- monoclinic Y4Te3S2 in C2/m: DFT-r2SCAN net moment 0.0 μB/atom
- B-type samaria: DFT-r2SCAN (remark: 4f moments left out) net moment 0.0 μB/atom
- LaAuZnP2 in Cm: DFT-r2SCAN net moment 0.0 μB/atom
- orthorhombic Ba2ZnSe3 in Pnma: r2SCAN+rVV10 net moment 0.0 μB/atom
- monoclinic SrGa2O(BO3)2 in Cm: DFT-r2SCAN net moment 0.0 μB/atom
- hexagonal tungsten disilicide: r2SCAN+rVV10 net moment 0.0 μB/atom
- Cd5Te4S in I-4: r2SCAN+rVV10 net moment 0.0 μB/atom
- monoclinic TlCu7Ge8O8N8 in Cm: r2SCANh net moment 0.0 μB/atom
- orthorhombic LiH2SeI in Pmma: optB86b-vdW net moment 0.0 μB/atom
- monoclinic ordered Bi2Te2.5S0.5 in C2/m: r2SCAN+rVV10 net moment 0.0 μB/atom
- B2 HoRh: DFT-r2SCAN (remark: 4f moments left out) net moment 0.0 μB/atom
- tetragonal magnesium bismuthate in P4_2/mnm: r2SCAN+rVV10 net moment 0.0 μB/atom